Calculated properties

compound & space group & system & method & remark & result \\
\hline
AuSbTe₂ & R3m & (0001)-plane biaxial strain: -1.5% & PET-MAD-S 1.6 (machine-learned potential) & - & mean atomic volume 27.2 Å^3/atom \\
Ge₂HfN₄Zr & Pmm2 & - & MACE-MPA-0 (machine-learned potential) & without LO-TO splitting & ω_max(Γ) 476 1/cm \\
Ge₃Nb₄Si₅Ti₄ & Pm & uniaxially strained by +1.5% along [100], zero transverse strain & revTPSS & - & electronic density of states near the Fermi level (within about 0.4 eV) 0.544 states/eV per atom \\
Na₂NbO₆Ta & P4/mmm & - & HSE06@PBE & - & calculated band gap Eg 3.59 eV \\
tetragonal perovskite O₃RuSr & I4/mcm & - & GGA-PBE & - & electronic density of states near the Fermi level (within about 0.2 eV) 0.453 states/eV per atom; spin polarization ratio near the Fermi energy -31.85 % \\
In3GaP4 & Amm2 & -0.75% biaxial strain in the (001) plane & PET-MAD-S 1.6 (machine-learned potential) & - & mean atomic volume 24.1 Å^3/atom \\
C₂HfN₃Ti₄ & Imm2 & +2% biaxial (001) strain at constant perpendicular cell length & GGA-PBE & - & ⟨dNN⟩ 2.171 Å; minimum first-shell distance around Ti 2.129 Å; largest Ti–ligand distance in the first coordination shell 2.270 Å \\
KY3S3TeSe & P-6 & on the lattice of AgY3S3TeSe & GGA-PBEsol & - & calculated direct gap Eg,dir 1.425 eV \\
CaO₆SrTiZr & P4̄2c & - & r2SCANh & doubtful: it includes the strain energy of another functional's geometry & relative energy E_rel (reference: I4̄ ordering) 15.50 meV per atom \\
Ga₂InN₄Sc & P3m1 & uniaxial strain ε = -1% along [0001] & GGA-PBEsol & doubtful & mean clamped-ion dielectric constant 6.746 \\
Ba3TaSn2O9 & P4/mmm & - & SevenNet-0 (machine-learned potential) & - & elastic tensor component C44 70.02 GPa \\
HfO₆Sr₂Ti & P4mm & - & DFT-LDA & - & density 6.589 g/cc; ⟨dNN⟩ 2.069 Å; a-axis lattice constant 5.577 Å; cell parameter along the c axis 4.032 Å; ⟨dNN⟩ (Hf site, 6-fold coordination) 2.026 Å \\